DFT results

* trifluorosulfonium tetrafluoroborate (P2₁3, no. 198), element: S: BSE on r²SCAN BSE core-exciton binding energy of the first S K-edge peak 8.0 eV, linear dichroism in S K-edge XAS 0.00 Mb